Simulation summary

Within r2SCAN-L, Mg4CuPt23Ga4 [I4/mmm] is found to have a density of states N(E) averaged over approximately E_F ± 0.4 eV of 0.674 states/eV per atom.